First-principles data

compound & system & theory & remark & binding energy (positive if bound) relative to interstitial H 4.3 Å into the β-Ga2O3 (Fermi level at mid-gap of β-Ga2O3) [eV] & binding energy (positive if bound) relative to interstitial H 4.3 Å into the β-Ga2O3 (Fermi level at the CBM of β-Ga2O3) [eV] \\
\hline
O vacancy with added H near the interface of amorphous Al2O3 on β-Ga2O3(-201) & 1.1 Å into the β-Ga2O3 from interface 1 & r²SCAN & one site in one model; not checked against measurements & 0.28 & 0.28 \\